At the rev-vdW-DF2 level, Ti(CH3)Cl* on Si/Ti-terminated Ti5Si3(0001) (remark: the program warned about an electronic state) shows an intramolecular Ti–Cl bond length of the adsorbed species of 2.41 Å.
According to r2SCAN ΔSCF on r2SCAN+rVV10 geometries, a surface O atom (bonded to H and 2 Ti; 1.2 Å below the adsorbate-free surface's top heavy atom) beside intact adsorbed SiF4 on hydroxyl-covered anatase TiO2(001) with a terminal OH density of 4.7 × 10¹⁴ cm⁻² (0.78 nm⁻² coverage) (remark: its lab check passed, but had no case like this; the real surface's full reconstruction is left out) has an EB(O 1s) (adsorbate-free surface E_vac = 0, calibrated to one experimental line) of 537.06 eV, a ΔBE(O 1s) vs. the substrate peak of 1.40 eV, an initial-state contribution to the O 1s core-level shift relative to the substrate peak of 0.25 eV and an O 1s core-level shift from the substrate line (final-state part only) of 1.15 eV.
At the HISS + one-dimensional multiphonon theory with HSE06 coupling level, Rh on In's site in bixbyite In2O3 [Ia-3] (on the In site with 6 O neighbours at a mean 2.18 Å, net spin 1 μB at charge +1 and 0 μB at charge 0) (remark: other routes probably dominate; such values missed their lab check badly, and real capture can be far faster) shows an electron capture cross section by direct multiphonon emission at room temperature for the defect in charge state +1 of 4.2e-19 cm².
According to DFT-r2SCAN, In on Si's site near the interface of amorphous SiO2 on amorphous InGaZnO4 (model 2) (1.6 Å from interface 1 in a-SiO2, coordinated by 4 O) (remark: one site in one model; shallow levels aren't counted) has a thermodynamically stable charge state for all Fermi levels in the gap of amorphous InGaZnO4 of -1 e.